Crystal & Space group & Functional & Mean distance d_avg of the 2 nearest atoms from the Li site [Å] \\
\hline
LiNCO & Pm & rev-vdW-DF2 & 2.104 \\